| formula | case | theory | remark | result |
|---|---|---|---|---|
| aqueous conversion of [Zn(C3H4N2)3(H2O)3]²⁺ (octahedral, singlet, ligand bound by 3 ring N, protonated at ring N ×3) to [Zn(C3H4N2)3(H2O)]²⁺ (tetrahedral, singlet, ligand bound by 3 ring N, protonated at ring N ×3) | balanced by liquid water; ligand, in any protonation state: imidazole | ωB97M-V/SMD//B3LYP-D4 with no outer waters | not checked against measurements | standard Gibbs energy change at 25 °C -15.8 kJ/mol |
| SiCl₃F* → SiCl₂F* + Cl* on the Si/Ti-terminated C54-TiSi₂(131) surface (lattice parameters a < b < c) | - | harmonic transition-state theory on r2SCAN+rVV10//rev-vdW-DF2 | the same calculation in rev-vdW-DF2 missed its lab check on barriers | log10 of the forward rate constant in s⁻¹ (200 °C) 9.5; log10 of the forward rate constant in s⁻¹ (300 °C) 10.0; log10 of the forward rate constant in s⁻¹ (400 °C) 10.4; log10 of the backward rate constant in s⁻¹ (300 °C, per site at unit coverages) -10.7; log10 of the reaction probability per collision from the gas (300 °C) -0.2 |
| H_i near the a-La₂O₃/a-SiO₂ interface | 3.0 Å deep in the a-La₂O₃ layer measured from interface 2, with bonds to 1 La and 1 O when charged +1, and to 3 La when charged -1 | TASK | one site in one model; shallow levels aren't counted; its depth differs with its charge | stable charge with the Fermi level at the VBM of amorphous La2O3 1 e; stable charge with the Fermi level at the CBM of amorphous La2O3 -1 e |
| rearranged amorphous SiO₂ with OH, then modified by adding 0.7 HF per nm² | recoil ejection of Si(OH)2 from the surface, COM kick to Si(OH)₂ along the outward normal, 2 Si-O bonds to slab, group's Si at depth 2.52 Å from topmost atom, A_cell = 1.45 nm², T = 0 K | r2SCAN+rVV10 on r2SCAN geometries | not checked against measurements; a learned potential made the glass | frozen-atom removal energy (to take neutral Si(OH)2 far away with every atom frozen) 11.31 eV |
| gaseous CoCp(py) | name: (cyclopentadienyl)(pyridine)cobalt | G0W0@ωB97X-D3(BJ)//ωB97X-D3(BJ) | not checked against measurements | binding energy of occupied level 25 (counted from the highest, with levels of like energy grouped) 16.9 eV; binding energy of occupied level 26 (counted from the highest, with levels of like energy grouped) 18.5 eV; binding energy of occupied level 27 (counted from the highest, with levels of like energy grouped) 21.2 eV; binding energy of occupied level 28 (counted from the highest, with levels of like energy grouped) 21.3 eV; binding energy of occupied level 29 (counted from the highest, with levels of like energy grouped) 24.9 eV; binding energy of occupied level 30 (counted from the highest, with levels of like energy grouped) 25.8 eV |
| bare β-Ga2O3(010) | ordered monolayer of the alcohol C12H26O (R-OH → RO* + H*, R = dodecyl, H* on a surface anion), 2.91 molecules per nm², 2 per cell | BEEF-vdW on rev-vdW-DF2 geometries | not checked against measurements; the uncoated surface has a lower, rebuilt form | reaction energy per molecule (from the uncoated surface and the gas, negative if favourable) -2.41 eV |
| AlN(10-10) fully covered with Al–NH₂ and N–H groups (one adsorbate per top-layer Al or N) | band of the Al-N stretch of NH2 bonded to Al (mixed with the motion of the slab's own bonds; rock of NH2 bonded to Al; 4 modes per cell) at the reacting site before the step N-H* + Hf(NMe2)4 → N-Hf(NMe2)3* + HNMe2, in-plane cell area of 0.9 nm² | PBEsol | not checked against measurements | infrared intensity (per cell, field normal to the surface) 4.2 km/mol |
| gaseous InMe(NH2)2 | name: diamido(methyl)indium | binary-encounter-Bethe (BEB) theory on G0W0 levels//ωB97X-D3(BJ) | not checked against measurements | total electron-impact ionization cross section at 10 eV 0.246 Å²; total electron-impact ionization cross section at 12 eV 1.03 Å²; total electron-impact ionization cross section at 15 eV 2.49 Å²; total electron-impact ionization cross section at 20 eV 5.37 Å²; total electron-impact ionization cross section at 30 eV 9.38 Å²; total electron-impact ionization cross section at 50 eV 12.9 Å² |